DFT results

Within PBEsol+DMFT, an Al-on-Co substitution in L12-ordered CoPt3 (substituted fraction x = 1/8) is found to have a largest persistent d-electron local moment in the paramagnet of 1.675 μ_B and a largest equal-time local magnetic moment of any d shell of 1.928 μ_B. Ga2Al [P4/mmm, tetragonal] was studied in r²SCAN+rVV10, where its electronic DOS in a window of about ±0.4 eV centered on the Fermi energy equals 0.354 states/eV per atom. PtSeTe [C2/m, monoclinic] was studied in hybrid DFT (HSE06), where its calculated band gap equals 0.0 eV. A neutral Sr-site vacancy in SrPO3F (strontium monofluorophosphate) [P21/c, monoclinic] (24-atom simulation cell, with respect to the elemental phases) was studied in MACE-MPA-0 (machine-learned potential), where its energy of formation equals 10.1 eV. Within SOGGA, PdAu3Cu2In3 [P-62m, hexagonal] is found to have an electronic DOS in a window of about ±0.4 eV centered on the Fermi energy of 0.324 states/eV per atom. Within r²SCAN+D3(BJ)+SOC, TaNb7N8 [P-6m2] is found to have an E_f of -1.4 eV atom⁻¹. Within hybrid DFT (HSE06), a neutral Co vacancy in Co2Hf3Si4 [C2/m] (27-atom cell, from the pure elements) (remark: doubtful: it includes the strain energy of another functional's geometry) is found to have an energy of formation of 1.0 eV. The (001) surface of SrBiAs [Cmcm] (8.7 Å film) was studied in SG4 (remark: doubtful: the cells may differ in a second way, such as a distortion that only some of them made, so their differences needn't come from the stated change), where its electronic DOS in a window of about ±0.2 eV centered on the Fermi energy equals 0.441 states/eV per atom.